Calculated properties

KSrZrNbO6 [P4/nmm], +2.25% biaxial strain in the (001) plane by DFT-PBEsol (remark: doubtful: two programs disagree under PBEsol) → energy difference ΔE with respect to the unstrained lattice 15.81 meV per atom
InGaNAs [#156], (0001) plane strained biaxially by +2.4% by PBE+D3 → calculated band-gap energy 0.00 eV
hexagonal lanthanum oxide, (0001) plane strained biaxially by -0.8% by GW (G0W0@PBE) → calculated band-gap energy 5.75 eV [observed: unstrained La2O3 (P-3m1): band gap 6.0 eV (indirect, approximate)]
cubic perovskite CaHfO3 [Pm-3m], at 8 GPa by DFT-PBE (remark: doubtful) → directionally averaged hole effective mass (harmonic mean) 1.266 mₑ
BaFCl [P4/nmm] by GLLB-SC → directionally averaged hole effective mass (harmonic mean) 1.702 mₑ
Os₄GeSi₃ [#146] by DFT-PBE → ΔEf -0.23 eV atom⁻¹
lead zirconium titanium oxide Pb₃ZrTi₂O₉ [#99] by DFT (LDA) → directionally averaged hole effective mass (harmonic mean) 0.478 mₑ
SnGe3O8 [Cmmm] by GLLB-SC → CBM effective mass 0.24 mₑ
mercury zinc chloride HgZnCl₄, two-dimensional structure by DFT-PBE → ionization potential (IP) 7.45 eV
Pb₆SeTe₅ [#12], +2.4% biaxial (100) strain at constant perpendicular cell length by DFT-PBE → mean nearest-neighbour distance 3.266 Å, shortest Te–X distance (X in the first shell) 3.300 Å, d_max from Te to its first coordination shell 3.370 Å
β-sodium disulfide [#194] by DFT-r2SCAN → CBM effective mass 0.51 mₑ
YScO3 [R-3c] by DFT (LDA) → calculated smallest direct gap 3.773 eV